{"formula": "Hf2 N4 Nb1 Zr1", "sg": "P6̄m2", "case": "(112̄0) slab, 6.2 Å film", "xc": "DFT (r2SCAN)", "remark": "doubtful: the average over energy may be far from the value at the Fermi level itself, and can even change the other way", "electronic density of states near the Fermi level (within about 0.2 eV) [states/eV per atom]": 0.366}
{"formula": "TiMn2Ga3", "case": "(100) film, about 8 Å thick ({110} on the underlying tetragonal axes)", "xc": "DFT (r2SCAN)", "remark": "doubtful", "electronic density of states near the Fermi level (within about 0.2 eV) [states/eV per atom]": 0.567, "DOS spin polarization near E_F [%]": -12.65, "largest local magnetic moment (spin contribution) [μ_B]": 3.924}
{"formula": "Al4 Ca1", "sg": "I4/mmm", "case": "(100) slab, 4.3 Å film", "xc": "PBEsol+D4", "remark": "doubtful", "electronic density of states near the Fermi level (within about 0.2 eV) [states/eV per atom]": 0.584}
{"formula": "Rh1 Ru1 Sn1 Zn1", "sg": "F4̄3m", "case": "(110) slab, 6.5 Å film", "xc": "HISS+SOC", "electronic density of states near the Fermi level (within about 0.2 eV) [states/eV per atom]": 0.335}
{"formula": "In1 S2 Te1", "sg": "R3̄m", "case": "(101̄0) slab, 6.5 Å film", "xc": "WC", "remark": "doubtful", "electronic density of states near the Fermi level (within about 0.2 eV) [states/eV per atom]": 0.287}
{"formula": "Ir1 Rh1 Ti2", "sg": "Cmcm", "case": "(001) slab, 8.5 Å film", "xc": "r2SCAN+D3(BJ)-ATM", "electronic density of states near the Fermi level (within about 0.2 eV) [states/eV per atom]": 0.799}
{"formula": "Fe1 Ni3", "sg": "P4/mmm", "case": "(110) slab, 7.0 Å film", "xc": "optB86b-vdW", "electronic density of states near the Fermi level (within about 0.2 eV) [states/eV per atom]": 1.310, "DOS spin polarization near E_F [%]": -69.31, "largest local magnetic moment (spin contribution) [μ_B]": 2.936}
{"formula": "Pt3 V1", "sg": "Pm3̄m", "case": "(311) slab, 4.7 Å film", "xc": "DFT (PBEsol)", "electronic density of states near the Fermi level (within about 0.2 eV) [states/eV per atom]": 0.837, "DOS spin polarization near E_F [%]": 3.02, "largest local magnetic moment (spin contribution) [μ_B]": 0.147}
{"formula": "TiNbCAs", "sg": "P-6m2", "xc": "DFT (r2SCAN)", "electronic density of states near the Fermi level (within about 0.2 eV) [states/eV per atom]": 0.282}
{"formula": "Ag4 Au3", "case": "thin (001)-oriented layer, about 12 Å thick, with Hg for the outermost Ag", "xc": "DFT (r2SCAN)", "electronic density of states near the Fermi level (within about 0.2 eV) [states/eV per atom]": 0.260}
{"formula": "MgScIr2Ga2", "case": "(11-20) film, about 9 Å thick, with Al for the outermost Ga", "xc": "DFT (r2SCAN)", "remark": "doubtful", "electronic density of states near the Fermi level (within about 0.2 eV) [states/eV per atom]": 0.364}
{"formula": "Al2 Pd1 Zr2", "sg": "P4/mbm", "xc": "hybrid DFT (HSE06)", "electronic density of states near the Fermi level (within about 0.2 eV) [states/eV per atom]": 0.271}
{"formula": "Ag1 Pd5 Zn4", "sg": "P4/mmm", "case": "(101) slab, 11.4 Å film", "xc": "AM05", "electronic density of states near the Fermi level (within about 0.2 eV) [states/eV per atom]": 0.294}
{"formula": "Sc4 Sr1 Zn5", "sg": "P4/mmm", "xc": "DFT (PBEsol)", "electronic density of states near the Fermi level (within about 0.2 eV) [states/eV per atom]": 0.829, "Voigt–Reuss–Hill shear modulus [GPa]": 39.83, "Young's modulus E in the Hill approximation [GPa]": 99.95, "single-crystal elastic constant C11 [GPa]": 97.72, "single-crystal elastic constant C12 [GPa]": 51.91, "single-crystal elastic constant C13 [GPa]": 51.57}
{"formula": "In4 Sc1 Y3", "sg": "P4/mmm", "case": "(110) slab, 12.9 Å film", "xc": "DFT (PBEsol)", "electronic density of states near the Fermi level (within about 0.2 eV) [states/eV per atom]": 0.786}
{"formula": "HfFeB4", "sg": "Cmmm", "case": "(110) surface, 11.1 Å film", "xc": "GAM", "electronic density of states near the Fermi level (within about 0.2 eV) [states/eV per atom]": 0.450}
{"formula": "Rh1 Sn4", "sg": "Ccce", "case": "(110) slab, 11.1 Å film", "xc": "DFT (PBEsol)", "electronic density of states near the Fermi level (within about 0.2 eV) [states/eV per atom]": 0.399}
{"formula": "Ca1 Ga1 Rh2 Si1", "sg": "P4/nmm", "case": "(100) slab, 6.2 Å film", "xc": "r2SCAN+SOC", "electronic density of states near the Fermi level (within about 0.2 eV) [states/eV per atom]": 0.401}
{"formula": "Ba1 Ge2 Ni1 Ru1", "sg": "I4̄m2", "xc": "r2SCAN+rVV10", "electronic density of states near the Fermi level (within about 0.2 eV) [states/eV per atom]": 0.302}
{"formula": "Ge2 Nb1 Si2 W1", "sg": "C2/m", "case": "(100) slab, 12.2 Å film", "xc": "DFT (PBEsol)", "electronic density of states near the Fermi level (within about 0.2 eV) [states/eV per atom]": 0.570}
{"formula": "Fe4CoPt2Ni", "sg": "P4mm", "xc": "DFT (PBEsol)", "electronic density of states near the Fermi level (within about 0.2 eV) [states/eV per atom]": 0.835, "DOS spin polarization near E_F [%]": -56.25, "Voigt–Reuss–Hill shear modulus [GPa]": 98.00, "Young's modulus E in the Hill approximation [GPa]": 256.5, "single-crystal elastic constant C11 [GPa]": 380.4, "single-crystal elastic constant C12 [GPa]": 99.64}
{"formula": "Ag2 Ca3 Zn1", "sg": "P4/mmm", "case": "(101) slab, 13.8 Å film", "xc": "r2SCAN+SOC", "electronic density of states near the Fermi level (within about 0.2 eV) [states/eV per atom]": 0.615}
{"formula": "Hf1 Pd5 Sc4", "sg": "P4/mmm", "case": "(110) slab, 9.2 Å film", "xc": "HSEsol", "remark": "doubtful", "electronic density of states near the Fermi level (within about 0.2 eV) [states/eV per atom]": 0.541}
{"formula": "Al1 Zn1", "sg": "P4/nmm", "case": "(100) slab, 12.7 Å film", "xc": "DFT (r2SCAN)", "electronic density of states near the Fermi level (within about 0.2 eV) [states/eV per atom]": 0.325}
{"formula": "Au1 Pd5", "sg": "C2/m", "case": "(010) slab, 12.4 Å film", "xc": "DFT (r2SCAN)", "remark": "doubtful", "electronic density of states near the Fermi level (within about 0.2 eV) [states/eV per atom]": 1.886}
{"formula": "Nb1 W1", "sg": "Cmmm", "xc": "r2SCAN+rVV10", "electronic density of states near the Fermi level (within about 0.2 eV) [states/eV per atom]": 0.645, "average v_F [10⁵ m/s]": 7.291}
{"formula": "Al1 Hf1 Rh1", "sg": "Pnma", "case": "(001) slab, 11.2 Å film", "xc": "vdW-DF3-opt1", "electronic density of states near the Fermi level (within about 0.2 eV) [states/eV per atom]": 0.582}
{"formula": "Ag1 Au8", "sg": "I4/mmm", "case": "(110) slab, 12.2 Å film", "xc": "DFT (r2SCAN)", "electronic density of states near the Fermi level (within about 0.2 eV) [states/eV per atom]": 0.289}
{"formula": "Mg1 Mn1 Si1", "sg": "P4/nmm", "case": "(100) slab, 7.6 Å film", "xc": "DFT (r2SCAN)", "electronic density of states near the Fermi level (within about 0.2 eV) [states/eV per atom]": 0.490, "DOS spin polarization near E_F [%]": -6.26, "largest local magnetic moment (spin contribution) [μ_B]": 3.702}
{"formula": "LaAuCuGa2", "sg": "P4/nmm", "case": "(110) surface, 4.3 Å film", "xc": "DFT (r2SCAN)", "electronic density of states near the Fermi level (within about 0.2 eV) [states/eV per atom]": 0.723}
{"formula": "Pd1 Y3 Zn2", "sg": "P4/mmm", "case": "(110) slab, 5.0 Å film", "xc": "optB88-vdW", "electronic density of states near the Fermi level (within about 0.2 eV) [states/eV per atom]": 1.220}
{"formula": "Cs2 F6 Na1 Ti1", "sg": "Fm3̄m", "case": "(110) slab, 6.2 Å film", "xc": "DFT (LDA)", "electronic density of states near the Fermi level (within about 0.2 eV) [states/eV per atom]": 0.689, "DOS spin polarization near E_F [%]": 99.98, "largest local magnetic moment (spin contribution) [μ_B]": 0.880}